First-principles data

| crystal | symmetry | case | method | remark | result |
|---|---|---|---|---|---|
| SrRh2B2 | Fddd | (010) surface, 7.0 Å film | hybrid DFT (HSE06) | - | average DOS within approximately ±0.2 eV of the Fermi level 0.296 states/eV per atom |
| La3RhIn3Sn2 | P-62m | (10-10) face, slab thickness = 6.6 Å | r2SCAN+SOC | - | average DOS within approximately ±0.2 eV of the Fermi level 0.639 states/eV per atom |
| Ba6Au2Al | Fmmm | (100) face, slab thickness = 11.4 Å | vdW-DF2 | - | average DOS within approximately ±0.2 eV of the Fermi level 1.040 states/eV per atom |
| FeCoPtNi | I-4m2 | (100) surface, 5.5 Å film | MS-B86bl | - | average DOS within approximately ±0.2 eV of the Fermi level 0.905 states/eV per atom; spin polarization near EF -55.64 %; maximum local spin moment 3.197 μ_B |
| MgLaCuZn | F-43m | (110) face, slab thickness = 7.3 Å | hybrid DFT (HSE06) | - | average DOS within approximately ±0.2 eV of the Fermi level 0.701 states/eV per atom |
| Rh7Co2 | P-31m | (10-10) face, slab thickness = 7.9 Å | r2SCAN+rVV10 | not the ground state | average DOS within approximately ±0.2 eV of the Fermi level 1.225 states/eV per atom; spin polarization near EF 0.48 %; maximum local spin moment 2.303 μ_B |
| Fe3Co2Ni7 | C2 | (001) face, slab thickness = 18.1 Å | BEEF-vdW | - | average DOS within approximately ±0.2 eV of the Fermi level 0.828 states/eV per atom; maximum local spin moment 2.858 μ_B |
| Sr2CaAu2 | P4/mbm | (101) surface, 11.8 Å film | BLYP | - | average DOS within approximately ±0.2 eV of the Fermi level 0.582 states/eV per atom |
| CrRu2 | Pnma | (010) face, slab thickness = 4.0 Å | DFT (PBEsol) | - | average DOS within approximately ±0.2 eV of the Fermi level 1.224 states/eV per atom; spin polarization near EF 20.20 %; maximum local spin moment 1.518 μ_B |
| Y3ScAg2 | P4/mmm | (110) surface, 10.1 Å film | DFT-LDA | - | average DOS within approximately ±0.2 eV of the Fermi level 1.111 states/eV per atom |
| VCr3 | Cmcm | (001) face, slab thickness = 8.1 Å | DFT-LDA | - | average DOS within approximately ±0.2 eV of the Fermi level 0.997 states/eV per atom |
| TiMo | Pmmn | (010) face, slab thickness = 6.7 Å | hybrid DFT (HSE06) | - | average DOS within approximately ±0.2 eV of the Fermi level 0.829 states/eV per atom |
| Zr2ZnIn | Pmmm | (110) face, slab thickness = 9.9 Å | vdW-DF2 | - | average DOS within approximately ±0.2 eV of the Fermi level 1.008 states/eV per atom |
| SmAgPb | P63mc | - | HISS | doubtful | average DOS within approximately ±0.2 eV of the Fermi level 0.488 states/eV per atom |
| VSn2Se6 | P-31m | - | r2SCAN+D3(BJ) | doubtful: the cells may differ in a second way, such as a distortion that only some of them made, so their differences needn't come from the stated change | average DOS within approximately ±0.2 eV of the Fermi level 0.386 states/eV per atom |
| NdRh2P2 | P4/nmm | - | BEEF-vdW | - | average DOS within approximately ±0.2 eV of the Fermi level 0.689 states/eV per atom; spin polarization near EF 23.84 %; maximum local spin moment 3.062 μ_B |
| TiPtCuAl | F-43m | (110) face, slab thickness = 10.8 Å | DFT-LDA | - | average DOS within approximately ±0.2 eV of the Fermi level 0.583 states/eV per atom |
| Cu3In | I4/mmm | (100) face, slab thickness = 3.8 Å | DFT (r2SCAN) | - | average DOS within approximately ±0.2 eV of the Fermi level 0.416 states/eV per atom |
| Ti4FeNi | - | (110)-oriented slab, film thickness ~8 Å | DFT (r2SCAN) | - | average DOS within approximately ±0.2 eV of the Fermi level 1.063 states/eV per atom |
| Mn5Fe2Ni3 | P4/mmm | (101) face, slab thickness = 11.2 Å | DFT (PBEsol) | - | average DOS within approximately ±0.2 eV of the Fermi level 1.045 states/eV per atom; spin polarization near EF 12.30 %; maximum local spin moment 3.727 μ_B |
| Ni3Cu4 | C2/m | (100) surface, 16.1 Å film | r2SCAN+rVV10 | - | average DOS within approximately ±0.2 eV of the Fermi level 0.737 states/eV per atom; spin polarization near EF -49.88 %; maximum local spin moment 0.799 μ_B |
| PdCu2 | I4/mmm | (001) face, slab thickness = 4.5 Å | DFT-LDA | - | average DOS within approximately ±0.2 eV of the Fermi level 0.448 states/eV per atom |
| NdCoSi3 | I4mm | - | v2-sregTM | - | average DOS within approximately ±0.2 eV of the Fermi level 1.032 states/eV per atom; spin polarization near EF 69.62 %; maximum local spin moment 2.922 μ_B |
| CaLa4Zn5 | P4/mmm | (110) surface, 5.2 Å film | hybrid DFT (HSE06) | - | average DOS within approximately ±0.2 eV of the Fermi level 0.980 states/eV per atom |